Simulation summary

Within scalar-relativistic r2SCAN, an isolated neutral He–Ta atom pair (lowest-energy spin-unrestricted solution found) is found to have a N↑ − N↓ at 2.4 Å separation of 3, a N↑ − N↓ at 2.6 Å separation of 3, a N↑ − N↓ at 2.8 Å separation of 3, a N↑ − N↓ at 3 Å separation of 3 and a N↑ − N↓ at 3.25 Å separation of 3.